Crystal & Case & Method & Remark & Result \\
\hline
a bilayer of GaSe-type Ga2SeTe (Te-Ga-Ga-Se from the bottom) on SnSe2 in AbC BaaB stacking & sites lettered from the bottom, anions in capitals, strained to a common lattice & r2SCAN+rVV10 & not checked against measurements; rough, as the gap is nearly or fully closed & valence-band maximum (VBM) at Γ vs. vacuum above the slab -5.505 eV; wavefunction weight on layer 1 from the bottom at the valence band edge E$_v$ 0.00 %; wavefunction weight on layer 2 from the bottom at the valence band edge E$_v$ 100 %; CBM energy at the M point referenced to the top-surface vacuum level -5.489 eV; fraction of the CBM state localized on layer 1 from the bottom 98 %; fraction of the CBM state localized on layer 2 from the bottom 2 % \\
a 6-layer stack of WS2 in AbA BcB CaC AbA BcB AbA stacking & sites lettered from the bottom, anions in capitals & r2SCAN+rVV10 & not checked against measurements & valence-band maximum (VBM) at Γ vs. vacuum above the slab -5.311 eV; wavefunction weight on layer 1 from the bottom at the valence band edge E$_v$ 0.00 %; wavefunction weight on layer 2 from the bottom at the valence band edge E$_v$ 3 %; wavefunction weight on layer 3 from the bottom at the valence band edge E$_v$ 15 %; wavefunction weight on layer 4 from the bottom at the valence band edge E$_v$ 35 %; wavefunction weight on layer 5 from the bottom at the valence band edge E$_v$ 38 % \\
bilayer of GaSe-type GaInS2 (S-In-Ga-S from the bottom) on SnS2 in AbC BaaB stacking & sites labeled bottom to top, uppercase for anions and lowercase for cations, strained to the same lattice parameter & DFT-LDA & not checked against measurements & valence-band maximum (VBM) vs. vacuum above the slab -6.178 eV; vacuum-aligned CBM (top-side vacuum reference) -5.105 eV \\
a bilayer of HfSSe (S-Hf-Se from the bottom) on HfSSe (Se-Hf-S from the bottom) in AcB CbA stacking & sites lettered from the bottom, anions in capitals & r2SCAN+rVV10 & not checked against measurements & valence-band maximum (VBM) at Γ vs. vacuum above the slab -6.136 eV; wavefunction weight on layer 1 from the bottom at the valence band edge E$_v$ 50 %; wavefunction weight on layer 2 from the bottom at the valence band edge E$_v$ 50 %; CBM energy at the M point referenced to the top-surface vacuum level -5.163 eV; fraction of the CBM state localized on layer 1 from the bottom 50 %; fraction of the CBM state localized on layer 2 from the bottom 50 % \\
ML SnS$_2$ atop polar ML CuGaP$_2$Se$_6$ & √3×√3 overlayer rotated by 30° on a 1×1 polar layer strained to match it, the polar layer's out-of-plane polarization pointing away from SnS$_2$, which sits on the face lacking Cu & optB86b-vdW & not checked against measurements & valence-band maximum (VBM) vs. vacuum above the slab -6.009 eV; vacuum-aligned CBM (top-side vacuum reference) -5.353 eV \\
monolayer HfSSe on monolayer HfS$_2$, S-Hf-Se from the bottom, in AbC AbC stacking & sites labeled bottom to top, uppercase for anions and lowercase for cations, strained to the same lattice parameter & rev-vdW-DF2 with spin-orbit coupling & not checked against measurements & valence-band maximum (VBM) at Γ vs. vacuum above the slab -5.694 eV; wavefunction weight on layer 1 from the bottom at the valence band edge E$_v$ 0.00 %; wavefunction weight on layer 2 from the bottom at the valence band edge E$_v$ 100 %; CBM energy at the M point referenced to the top-surface vacuum level -5.321 eV; fraction of the CBM state localized on layer 1 from the bottom 83 %; fraction of the CBM state localized on layer 2 from the bottom 17 % \\
bilayer of GaSe-type GaInS2 (S-In-Ga-S from the bottom) on ZrS2 in AbC BccB stacking & sites labeled bottom to top, uppercase for anions and lowercase for cations, strained to the same lattice parameter & rev-vdW-DF2 with spin-orbit coupling & not checked against measurements & energy of the top of the valence band measured from the vacuum level on the upper side, at 0.24 of the distance from Γ to K -6.223 eV; wavefunction weight on layer 1 from the bottom at the valence band edge E$_v$ 33 %; wavefunction weight on layer 2 from the bottom at the valence band edge E$_v$ 67 %; CBM energy at the M point referenced to the top-surface vacuum level -5.084 eV; fraction of the CBM state localized on layer 1 from the bottom 99 %; fraction of the CBM state localized on layer 2 from the bottom 1 % \\
parallel (P) GaSe-type InS on SnSe$_2$, stacked AbC BccB from bottom to top & sites labeled bottom to top, uppercase for anions and lowercase for cations, strained to the same lattice parameter & rev-vdW-DF2 with spin-orbit coupling & not checked against measurements & valence-band maximum (VBM) at Γ vs. vacuum above the slab -6.148 eV; wavefunction weight on layer 1 from the bottom at the valence band edge E$_v$ 100 %; wavefunction weight on layer 2 from the bottom at the valence band edge E$_v$ 0.00 %; CBM energy at the M point referenced to the top-surface vacuum level -5.493 eV; fraction of the CBM state localized on layer 1 from the bottom 96 %; fraction of the CBM state localized on layer 2 from the bottom 4 % \\
antiparallel bilayer of boron phosphide in Ab Cb stacking & site letters run upward through the stack, cations lowercase and anions uppercase & DFT-LDA & not checked against measurements & valence-band maximum (VBM) vs. vacuum above the slab -5.351 eV; vacuum-aligned CBM (top-side vacuum reference) -5.086 eV \\
bilayer of GaSe-type Ga2SSe (Se-Ga-Ga-S from the bottom) on SnS2 in AbC BaaB stacking & sites labeled bottom to top, uppercase for anions and lowercase for cations, strained to the same lattice parameter & DFT-LDA & not checked against measurements & valence-band maximum (VBM) vs. vacuum above the slab -6.192 eV; vacuum-aligned CBM (top-side vacuum reference) -5.632 eV \\
an α-In2Se3-type monolayer of AlGaTe3 (Te-Al-Te-Ga-Te from the bottom) & the polar form is the one with its fourfold metal below, in the reversed form with its fourfold metal above, on the polar form's lattice & DFT-LDA & not checked against measurements; the polar form is unstable & valence-band maximum (VBM) vs. vacuum above the slab -4.494 eV; vacuum-aligned CBM (top-side vacuum reference) -3.886 eV \\
bilayer MgBr$_2$ (antiparallel, AbC AcB stacking) & site letters run upward through the stack, cations lowercase and anions uppercase & HSE06 on r2SCAN+rVV10 geometries & not checked against measurements & valence-band maximum (VBM) at Γ vs. vacuum above the slab -8.163 eV; wavefunction weight on layer 1 from the bottom at the valence band edge E$_v$ 46 %; wavefunction weight on layer 2 from the bottom at the valence band edge E$_v$ 54 %; E$_{CBM}$(Γ) − E$_{vac}$ (top side) -2.246 eV; fraction of the CBM state localized on layer 1 from the bottom 51 %; fraction of the CBM state localized on layer 2 from the bottom 49 % \\
bilayer of GaSe-type Ga2SSe (Se-Ga-Ga-S from the bottom) on PtSe2 in AbC BaaB stacking & sites labeled bottom to top, uppercase for anions and lowercase for cations, strained to the same lattice parameter & HSE06 on r2SCAN+rVV10 geometries & not checked against measurements & energy of the top of the valence band measured from the vacuum level on the upper side, at 0.21 of the distance from Γ to K -6.099 eV; wavefunction weight on layer 1 from the bottom at the valence band edge E$_v$ 58 %; wavefunction weight on layer 2 from the bottom at the valence band edge E$_v$ 42 %; conduction band edge at a fraction 0.44 of the Γ→M path, referenced to the vacuum level above the slab -4.255 eV; fraction of the CBM state localized on layer 1 from the bottom 96 %; fraction of the CBM state localized on layer 2 from the bottom 4 % \\
an antiparallel bilayer of CdI2-type ZnBr2 on PtSe2 in AbC AcB stacking & sites lettered from the bottom, anions in capitals, strained to a common lattice & optB86b-vdW & not checked against measurements & valence-band maximum (VBM) vs. vacuum above the slab -5.610 eV; vacuum-aligned CBM (top-side vacuum reference) -4.253 eV \\
α-In$_2$Se$_3$-type monolayer of In$_2$Se$_2$Te (Se-In-Se-In-Te from the bottom) & relaxed from a polar start, tetrahedral metal below and octahedral metal above & GGA-PBEsol & not checked against measurements; rough, as the gap is nearly or fully closed & valence-band maximum (VBM) vs. vacuum above the slab -5.288 eV; vacuum-aligned CBM (top-side vacuum reference) -5.292 eV \\
vertically stacked bilayer of ZrSSe over ZrS$_2$ (ZrSSe ordered S-Zr-Se from below) in AbC BcA stacking & sites labeled bottom to top, uppercase for anions and lowercase for cations, strained to the same lattice parameter & r2SCAN+rVV10 & not checked against measurements & valence-band maximum (VBM) at Γ vs. vacuum above the slab -6.193 eV; wavefunction weight on layer 1 from the bottom at the valence band edge E$_v$ 0.00 %; wavefunction weight on layer 2 from the bottom at the valence band edge E$_v$ 100 %; CBM energy at the M point referenced to the top-surface vacuum level -5.404 eV; fraction of the CBM state localized on layer 1 from the bottom 62 %; fraction of the CBM state localized on layer 2 from the bottom 38 % \\
ZrS$_2$-supported HfSSe layer (S-Hf-Se upward) in AbC AcB registry & sites labeled bottom to top, uppercase for anions and lowercase for cations, strained to the same lattice parameter & optB86b-vdW & not checked against measurements & valence-band maximum (VBM) vs. vacuum above the slab -5.848 eV; vacuum-aligned CBM (top-side vacuum reference) -5.394 eV \\
bilayer of GaSe-type GaInS2 (S-Ga-In-S from the bottom) on PtSe2 in AbC AbbA stacking & sites labeled bottom to top, uppercase for anions and lowercase for cations, strained to the same lattice parameter & HSE06 on r2SCAN+rVV10 geometries & not checked against measurements & energy of the top of the valence band measured from the vacuum level on the upper side, at 0.24 of the distance from Γ to K -6.407 eV; wavefunction weight on layer 1 from the bottom at the valence band edge E$_v$ 73 %; wavefunction weight on layer 2 from the bottom at the valence band edge E$_v$ 27 %; conduction band edge at a fraction 0.44 of the Γ→M path, referenced to the vacuum level above the slab -4.472 eV; fraction of the CBM state localized on layer 1 from the bottom 96 %; fraction of the CBM state localized on layer 2 from the bottom 4 % \\
AbA-BcB-AbA-BcB-CaC-BcB-stacked 6L WSe$_2$ & site letters run upward through the stack, cations lowercase and anions uppercase & rev-vdW-DF2 with spin-orbit coupling & not checked against measurements & valence-band maximum (VBM) at Γ vs. vacuum above the slab -5.018 eV; wavefunction weight on layer 1 from the bottom at the valence band edge E$_v$ 1 %; wavefunction weight on layer 2 from the bottom at the valence band edge E$_v$ 5 %; wavefunction weight on layer 3 from the bottom at the valence band edge E$_v$ 13 %; wavefunction weight on layer 4 from the bottom at the valence band edge E$_v$ 33 %; wavefunction weight on layer 5 from the bottom at the valence band edge E$_v$ 39 % \\
PtSe$_2$-supported ZrSSe layer (S-Zr-Se upward) in AbC AcB registry & sites labeled bottom to top, uppercase for anions and lowercase for cations, strained to the same lattice parameter & optB86b-vdW & not checked against measurements & valence-band maximum (VBM) vs. vacuum above the slab -5.741 eV; vacuum-aligned CBM (top-side vacuum reference) -5.362 eV \\